| formula | space group | case | functional | volume per atom [Å^3/atom] |
|---|---|---|---|---|
| tetragonal Ta2Si (ditantalum silicide) | I4/mcm | +0.8% strain applied along the [110] axis | r²SCAN | 16.1 |
| rhombohedral SrRuCuZn | R3m | - | r²SCAN | 21.2 |
| rhombohedral In6PAs5 | R3 | - | r²SCAN | 28.0 |
| NbPt3Se6Te2 | P3m1 | - | rev-vdW-DF2 | 22.4 |